We ran r²SCAN molecular dynamics on the recoil ejection of F from the surface of fluorinated monoclinic HfO2(001), with 7.6 bridging F per nm², then modified (added HF: 0.9 per nm²) (outermost F atom with 1 F-Hf bond to the surface, 8.155 eV recoil along the outward surface normal, 1.06 nm² cell, 0 K, single trajectory) (remark: the fragment may still share charge with the slab where its flight was stopped) and found that its attractive force drawing F back to the surface after 6.09 fs is 3.31 eV/Å, its attractive force drawing F back to the surface after 12.93 fs is 2.75 eV/Å, its attractive force drawing F back to the surface after 19.37 fs is 2.11 eV/Å, its attractive force drawing F back to the surface after 28.06 fs is 1.50 eV/Å, its attractive force drawing F back to the surface after 37.06 fs is 0.93 eV/Å and its attractive force drawing F back to the surface after 47.56 fs is 0.61 eV/Å.